crystal & symmetry & case & method & remark & result \\
\hline
ZrPbO4 & I41/a & - & MACE-MPA-0 (machine-learned potential) & - & Voigt–Reuss–Hill shear modulus 41.72 GPa; VRH Young's modulus 114.2 GPa; elastic modulus C11 271.6 GPa; elastic modulus C12 85.13 GPa; elastic modulus C13 87.41 GPa; elastic modulus C33 235.7 GPa \\
CuTi2H2(1 0 0) slab & I4/mmm & 9.3 Å thick film & optB88-vdW & - & workfunction 4.06 eV \\
Al2Cu2Se2TeS & P1 & - & r2SCAN & - & cell volume per atom 22.1 Å^3/atom \\
Sb2AsTeS & C2/m & - & HSE06+D3(BJ) & doubtful: it includes the strain energy of another functional's geometry & formation energy per atom -0.13 eV per atom \\
CoBa2N2(0 1 0) slab & C2/m & 5.6 Å thick film & PBEsol & - & surface energy σ 0.49 J m⁻² \\
Al2V5C3 & R-3m & neutral C vacancy defect (site 1 of 2), 40 atoms per supercell & PBEsol & - & near-Fermi-level density of states (DOS, window half-width ≈ 0.4 eV) 0.558 states/eV per atom \\
perovskite lanthanum lutetium oxide & - & Hf on the Lu site, on 1 of 8 sublattice sites & PBEsol & - & total magnetization of the cell 0.949 μB; maximum site-projected spin moment 0.149 μB \\
In2Si2O7 & Fd-3m & Zn substituting for In, 1 in 8 & HSE06 & doubtful: it includes the strain energy of another functional's geometry & substitution energy E_sub 2.23 eV \\
Si7C & Cm & - & GFN1-xTB (tight binding) & - & near-Fermi-level density of states (DOS, window half-width ≈ 0.4 eV) 0.133 states/eV per atom \\
Sn3Pd2IrLa3 & P-62m & - & PET-OMat-S (machine-learned potential) & - & formation energy per atom -0.91 eV per atom \\
K2CdPbO4 & P2/m & neutral Xe interstitial, 32-atom cell & r2SCAN & - & calculated largest eigenvalue gap in the neighborhood of the Fermi level 1.592 eV; calculated E_LUMO − E_HOMO 1.592 eV \\
Pt3Hf2Se5Te5 & Cm & As on the Se site (site 1 of 5), on 1 of 10 sublattice sites & HSE06+D3(BJ) & - & near-Fermi-level density of states (DOS, window half-width ≈ 0.4 eV) 0.127 states/eV per atom \\
GaNiV(11-20) slab & P63/mmc & 4.1 Å thick film & MACE-MPA-0 (machine-learned potential) & - & surface energy σ 1.65 J m⁻² \\
thallium hexafluoroantimonate (TlSbF6) & C2/m & - & HSE06 & doubtful & average electron effective mass 0.92 m₀ \\
Pt5Fe & C2/m & - & r2SCAN & - & unit-cell edge length a 12.10 Å; lattice constant b 2.757 Å; lattice parameter c 5.530 Å; ρ_calc 19.10 g/cm3; average nearest-neighbor distance ⟨dNN⟩ 2.709 Å; lattice parameter β (conventional cell) 103.5 degrees \\
In3PdCa3Ge2(10-10) slab & P-62m & 18.9 Å thick film & PBEsol & - & workfunction 3.28 eV \\